DFT results

Ba6As3O2 in No. 139 by r²SCAN+rVV10 -> nearest neighbours (Ba–O) 2.49 Å, nearest neighbours (Ba–As) 3.39 Å
ZnTiHf in No. 129 by DFT (r2SCAN) -> nearest neighbours (Ti–Zn) 2.73 Å, nearest neighbours (Hf–Zn) 2.92 Å
CrMnAgCl6 in No. 163 by r²SCAN+U -> nearest neighbours (Cr–Cl) 2.37 Å, nearest neighbours (Mn–Cl) 2.53 Å, nearest neighbours (Ag–Cl) 2.76 Å
RuRbHCl6 in No. 2 by r²SCAN+rVV10 -> nearest neighbours (H–Cl) 1.56 Å, nearest neighbours (Ru–Cl) 2.30 Å, nearest neighbours (Rb–Cl) 3.42 Å
ScAgSi2O6 in No. 15 by DFT (r2SCAN) -> nearest neighbours (Si–O) 1.60 Å, nearest neighbours (Sc–O) 2.03 Å, nearest neighbours (Ag–O) 2.49 Å
GaZrHf4 in No. 12 by DFT (r2SCAN) -> nearest neighbours (Hf–Ga) 2.96 Å, nearest neighbours (Hf–Hf) 2.98 Å, nearest neighbours (Hf–Zr) 3.06 Å
Cu2CoFe3P6O24 in No. 1 by r²SCAN+U -> nearest neighbours (P–O) 1.50 Å, nearest neighbours (Co–O) 1.84 Å, nearest neighbours (Fe–O) 1.87 Å, nearest neighbours (Cu–O) 1.98 Å
Pt(NH3)2(NO2)2 in C2/m by r²SCAN+rVV10 -> nearest neighbours (N–H) 1.02 Å, nearest neighbours (O–N) 1.24 Å, nearest neighbours (Pt–N) 2.01 Å
In5Sb in No. 38 by DFT (r2SCAN) -> nearest neighbours (In–Sb) 3.06 Å, nearest neighbours (In–In) 3.08 Å
CsAs2Se4 in No. 2 by r²SCAN+rVV10 -> nearest neighbours (As–Se) 2.38 Å, nearest neighbours (Se–Se) 2.40 Å, nearest neighbours (Cs–Se) 3.54 Å
geversite (PtSb2) by DFT (r2SCAN) -> nearest neighbours (Pt–Sb) 2.70 Å
Ca2Ag17 in R-3m by DFT (r2SCAN) -> nearest neighbours (Ag–Ag) 2.77 Å, nearest neighbours (Ca–Ag) 3.35 Å